Computed values

crystal; space group; case; functional; remark; result
Si–C bond cleavage in the SiC or SiCO cluster model Si(OH)₃-CH₂SiH₃ by HF in aqueous solution; -; 2 further explicit waters, etchant at 1 mol/L, an alternative to the lowest path found, associative path; LC-ωPBE-D3(BJ)/SMD//B3LYP-D4; this method missed its lab check; Gibbs free energy barrier at 25 °C (largest rise from the reactants or any preceding minimum) 172.2 kJ mol⁻¹
aqueous cleavage of the Si-Si bond of SiH(OH)-SiH2 in the ring SiH(OH)(SiH2)4 (a cluster model of amorphous silicon) by HF; -; 3 further explicit waters, etchant at 1 mol/L, associative path; LC-ωPBE-D3(BJ)/SMD//B3LYP-D4; this method missed its lab check; "Gibbs energy change ΔG for forming the prereaction complex from the separated reactants at 25 °C 16.5 kJ mol⁻¹; G_rel of the 1st TS (Si–F formation with 2-fold H transfer, 25 °C, separated reactants as reference) 56.7 kJ mol⁻¹; free-energy difference at 25 °C (first intermediate, an adduct, minus separated reactants) 53.1 kJ mol⁻¹; Gibbs energy change from the separated reactants to transition state 2 (Si–Si bond scission) at 25 °C 87.3 kJ mol⁻¹; Gibbs energy of the 2nd intermediate with respect to the infinitely separated reactants at 25 °C (bond ruptured, new group attached to the centre) 69.4 kJ mol⁻¹; G(product complex) − G(separated reactants) at 25 °C -85.8 kJ mol⁻¹"
sodium interstitial in amorphous MgAl₂O₄; -; charge +1, Fermi level at mid-gap, mean over cells' lowest sites; DD-PBE0 on r2SCAN geometries; "not checked against measurements; a learned potential made the glass"; solution energy relative to a free sodium atom -2.92 eV
the gas-phase reaction Zn(SiCl3)Cl → ZnCl + SiCl3; -; -; a collision-limit estimate on CCSD(T)//PBE0-D3(BJ); not checked against measurements; "log₁₀ of the upper-bound high-pressure-limit rate coefficient in s⁻¹ at 200 °C -15.3; log₁₀ of the upper-bound high-pressure-limit rate coefficient in s⁻¹ at 300 °C -9.4; log₁₀ of the upper-bound high-pressure-limit rate coefficient in s⁻¹ at 400 °C -5.2"
clean (100)-oriented TiN surface; -; reaction aniline → C6H6N* + H* (by C-H scission, on the surface's metal atoms), 1.16 nm² cell; rev-vdW-DF2//r2SCAN+rVV10; not checked against measurements; energy change from isolated reactants to adsorbed products, surface annealed -0.16 eV
HCOOH on Si(100)(2×1) with a single NH₂ and a single H on each dimer, the NH₂ groups aligned on one side of the row; -; coverage 0.85 per nm², intact; RPBE-D3//r2SCAN+rVV10; "not checked against measurements; at best metastable, as a reacted form is lower in r2SCAN+rVV10"; E_ads (negative for stable adsorption) -0.60 eV
bare Cu(111) surface; -; "reaction HfCp(NMe2)3 → C11H22HfN3* + H* (by C-H scission; HfCp(NMe2)3 = (cyclopentadienyl)tris(dimethylamido)hafnium) at a full inhibitor layer of pivalic acid (bound by tBuCOOH → C5H9O2* + ½ H2; 3.4 per nm²), 1.48 nm² cell, gas at 10 Pa"; transition-state theory on r2SCAN+rVV10; "not checked against measurements; an unconfirmed saddle; the inhibitors move aside, over an unknown barrier; with estimated vibrations"; "Arrhenius activation energy of the reaction from the adsorbed state at 250 °C 1.35 eV; log10 of the prefactor of the reaction from the adsorbed state in s⁻¹ at 250 °C 12.7; lg(k/s⁻¹) for the reaction starting from the adsorbed state, 250 °C -0.3; base-10 logarithm of the reactive sticking coefficient, 250 °C -14.5"
InGaZnO₄ in a low-density amorphous state at 5.53 g/cm³; -; Zn atom (bonded to 4 O at 1.92 to 2.25 Å), defect-free, quenched sample 6; r2SCAN with semicore states; "such values missed their lab check; a learned potential made the glass"; ⁶⁷Zn quadrupole coupling constant (C_Q) 30.2 MHz
vertical heterojunction of single-layer WS₂ over single-layer MoS₂ in parallel AbA CaC stacking; -; sites lettered from the bottom, anions in capitals, strained to a common lattice, in an applied vertical field D/ε0, positive upward, atoms held fixed; r2SCAN+rVV10; not checked against measurements; out-of-plane electronic polarisability per unit area over ε_0 (gradient of the potential step against field) 10.20 angstrom
monoclinic HfO2; P21/c; C on O's site next to C on O's site, charge +1, spin 1/2, on the O site with 3 Hf at a mean 2.08 Å and the O site with 3 Hf at a mean 2.08 Å, about C1 symmetry, nucleus: Hf with 5 O at 2.08 to 2.18 Å and 2 C at 2.22 to 2.29 Å, 2.29 Å from the atom with the most spin; HSE06; "hardly checked against measurements for such a metal; the orbital term is left out, and may be large; the isotropic part lacks core polarization"; "¹⁷⁷Hf principal hyperfine coupling constant (smallest in magnitude) 6.48 MHz; hafnium-177 hyperfine interaction tensor eigenvalue with the middle absolute value -35.4 MHz; ¹⁷⁷Hf principal hyperfine coupling constant (largest in magnitude) -47.5 MHz"
H_i defect in amorphous In-Ga-Zn oxide, cation ratio In:Ga:Zn = 3:1:1; -; charge -1, with H bonded to Zn at 1.68 Å, In at 1.94 Å, and 2.19 Å from the nearest O; r2SCAN; "a learned potential made the glass; this method's wavenumbers just missed their lab check"; "highest hydrogen mode frequency, harmonic 1309 cm^-1; QTAIM charge of H -0.43 e"
pair of neutral Sr and Hf atoms in vacuum; -; lowest electronic state found; scalar-relativistic r2SCAN; -; "highest occupied molecular orbital energy at a separation of 0.8 Å -4.54 eV; highest occupied molecular orbital energy at a separation of 0.9 Å -4.35 eV; highest occupied molecular orbital energy at a separation of 1 Å -3.90 eV; highest occupied molecular orbital energy at a separation of 1.1 Å -4.24 eV; highest occupied molecular orbital energy at a separation of 1.2 Å -3.64 eV; highest occupied molecular orbital energy at a separation of 1.3 Å -3.78 eV"